Calculated properties

rev-vdW-DF2 run on reaction Zr(CH3CH(CH2)CH3)Cl3* + H* → ZrCl3* + CH3CH(CH3)CH3* on Al-terminated D023-ZrAl3(110) finished: r(Zr···C) of the scissile bond in the transition structure = 2.42 Å, C-H bond length in the transition state (forming bond) = 1.53 Å, ν‡ (magnitude of the imaginary frequency, fixed slab) = 859 cm-1, q_ads(TS), net Bader charge = -1.48 e, zero-point energy correction to the forward activation energy = -0.01 eV